DFT results

- 4H-Ag: LDA near-Fermi-level density of states (DOS, window half-width ≈ 0.4 eV) 0.283 states/eV per atom
- palmierite-type Sr3V2O8: HSE calculated largest energy gap near the Fermi level 5.296 eV, calculated ε(lowest unoccupied) − ε(highest occupied) 5.296 eV [expt.: optical gap 3.85 eV (rhombohedral, fundamental absorption boundary, optical absorption)]
- HfMoSn2Se8 (C2/m): optB88-vdW near-Fermi-level density of states (DOS, window half-width ≈ 0.4 eV) 0.454 states/eV per atom, spin polarization around the Fermi energy 24.97 %, largest local spin magnetic moment μ_spin 1.084 μ_B
- ZrRhAg2 (I4/mmm): SG4 (remark: without LO-TO splitting) highest phonon wavenumber at q = 0 (without LO–TO splitting) 203 cm^-1
- orthorhombic Cu2GeSe3 (Imm2), Zn substituting for Cu (Zn_Cu), 25% Zn substitution: vdW-DF3-opt2 near-Fermi-level density of states (DOS, window half-width ≈ 0.4 eV) 0.180 states/eV per atom
- NpB6 (P4/mmm), neutral B monovacancy (V_B) (site 2 of 2), cell size N_atoms = 28: BEEF-vdW calculated ε(lowest unoccupied) − ε(highest occupied) 0.000 eV
- Ta3V2Pd (Cmmm): GGA-PBEsol atomic volume 15.6 Å³ per atom
- (1 1 0)-oriented Ti3MoCu2 surface (P4/mmm), 4.4 Å thick film: SevenNet-0 (machine-learned potential) surface energy 1.56 J/m²